DFT results

[PET-MAD-S 1.6 (machine-learned potential)] trigonal Cs3H2F (P-3m1): lowest optical phonon at the zone centre (negative if imaginary) = 37.70 cm⁻¹
[MACE-MPA-0+D3(BJ) (machine-learned potential)] BiSb3P4Se4 (P1): lowest optical phonon at the zone centre (negative if imaginary) = 29.45 cm⁻¹
[r2SCAN+D3(BJ)] β-KrF2: lowest optical phonon at the zone centre (negative if imaginary) = 34.06 cm⁻¹
[DFT (PBEsol)] rhombohedral In7As4Sb3 (R3): lowest optical phonon at the zone centre (negative if imaginary) = 45.32 cm⁻¹
[r2SCAN meta-GGA] tetragonal SrAuSeF (P4/nmm): lowest optical phonon at the zone centre (negative if imaginary) = -80.76 cm⁻¹
[PET-OMAD-S (machine-learned potential)] tetragonal Y2S2Te (I4/mmm): lowest optical phonon at the zone centre (negative if imaginary) = -41.87 cm⁻¹
[r2SCAN meta-GGA] InSe, freestanding sheet: lowest optical phonon at the zone centre (negative if imaginary) = 38.89 cm⁻¹
[DFT (PBEsol)] monoclinic V2RhNi8 (C2/m): lowest optical phonon at the zone centre (negative if imaginary) = 144.4 cm⁻¹